Computed values

1. 4H polytype of SiC (P6₃mc) in which titanium occupies 1.56% of the carbon sites (7.6×10²⁰ dopants per cm³), periodic neutral impurity centers of C1h symmetry, pseudo-cubic site with a first shell of 4 Si, pristine r2SCAN lattice vectors, non-SOC calculation: TASK on r2SCAN geometries (remark: not checked against measurements) mean energy Ed − Ev of the Ti-derived d level within the conduction band 3.20 eV, lower edge of the Ti d level in the conduction band relative to the VBM 3.01 eV, Ti d-level top in the CB (relative to VBM) 3.77 eV, Ti d-level occupancy (level in the CB) 0.0 %, weight on the Ti site of the Ti d level in the CB 49 %